PBEsol+D3 predicts that hexagonal LaAgO2 [P-6m2] (-3% biaxial strain in the (0001) plane) has a density of states at the Fermi level of 0.044 states/eV per atom. PBEsol predicts that tetragonal MnCo [P4/mmm] has a formation energy of -0.04 eV/atom. PET-OMat-S (machine-learned potential) predicts that AlVC2 [P3m1] (+1% uniaxial strain along [0001]) has a volume of 10.8 Å³/atom. vdW-DF-cx predicts that MnIr6Ni5 [P4/mmm] has a theoretical band gap of 0.00 eV.